Computed values

With DFT-PBEsol, we obtain for ZnYAlSeTe3 (No. 1) (remark: doubtful) an electron effective mass of 0.38 electron masses. Calculations on Ba6Sr5CaMg4 (No. 12) (+1% (010) biaxial strain) with DFT-r2SCAN yield a longest distance from Mg to its first shell of neighbours of 4.292 Å and a strain normal to the (010) plane of -1.023 %. With DFT-r2SCAN, we obtain for HfCr2In (No. 123) (remark: not the ground state) a formation energy of 0.16 eV per atom. With DFT-r2SCAN, we obtain for Zr3GaN (Cmcm) a lattice constant a of 3.398 Å, a lattice constant b of 11.41 Å, a lattice constant c of 8.850 Å, a density of 6.915 g/cm³, a mean distance to the nearest neighbour of 2.384 Å and a shortest distance from Ga to its first shell of neighbours of 2.809 Å.